compound, case, functional, result
"HNMe2 adsorbed on GaAs(100)-(2×2), ending in As-S pairs", "coverage 0.78 per nm², intact", r2SCAN+rVV10, "Bader charge on the adsorbate (net, positive for electron loss) 0.17 e; ΔE_vac on adsorption -0.61 eV"
SiH3SiH2SiH2 adsorbed on Ni/Si-terminated NiSi(111) precovered with 0.6 iPr-dad per nm², "1.54 nm² cell, iPr-dad: 1,4-diisopropyl-1,4-diazabutadiene", rev-vdW-DF2, Bader charge on the adsorbate (net) -0.11 e; Δφ on adsorption 0.05 eV; highest adsorbate normal-mode frequency (harmonic approximation) 2145 cm-1